Computed values

La on Al's site in a stack of amorphous Al2O3 between TiN(001) electrodes with 5.2 more O per nm², 6.3 Å from the electrode's outer plane at interface 1, in the amorphous Al2O3, at a site bonded to 6 O, 8.6×10¹³ per cm²; hybrid DFT (HSE06) (remark: one site in one model); charge state at the electrode's Fermi level: 0.00 e; number of Bader electrons that the electrode gains from the defect: 0.08; length of the La atom's shortest bond, to O: 2.220 Å; Bader charge of the La atom: 2.14 e
interstitial H in a Mo(110)/m-HfO2(010)/Mo(110) stack, in HfO2 (monoclinic), d = 7.6 Å from the outer electrode plane at interface 1, 9.4x10^13 cm^-2; DFT (r2SCAN) (remark: one site in one model); charge state at the electrode's Fermi level: -1 e; number of Bader electrons that the electrode gains from the defect: -0.23; Bader charge of the H atom: -0.52 e; length of the H atom's shortest bond, to Hf: 1.930 Å
Ti_Hf in a stack of (010)-oriented m-HfO2 between (001)-oriented TiN electrodes with an O excess of 7.5 nm⁻², in monoclinic HfO2, 10.7 Å from the outermost electrode layer at interface 2, site with 7 O nearest neighbours, areal density 9.4×10¹³ cm⁻²; DFT (r2SCAN) (remark: one site in one model); charge state at the electrode's Fermi level: 0.00 e; number of Bader electrons that the electrode gains from the defect: -0.01; Bader charge of the Ti atom: 2.35 e; length of the Ti atom's shortest bond, to O: 1.860 Å
H on O's site in a stack of amorphous HfO2 and amorphous SiO2 between TiN(001) electrodes with 1.7 more O per nm², 10.9 Å from the electrode's outer plane at interface 1 (with the amorphous HfO2) and 1.3 Å from the boundary between the oxides, in the amorphous HfO2, at a site bonded to 3 Hf, 8.6×10¹³ per cm²; DFT (r2SCAN) (remark: one site in one model; another charge is nearly as low); charge state at the electrode's Fermi level: 0.00 e; number of Bader electrons that the electrode gains from the defect: 0.02; Bader charge of the H atom: -0.67 e; length of the H atom's shortest bond, to Hf: 2.070 Å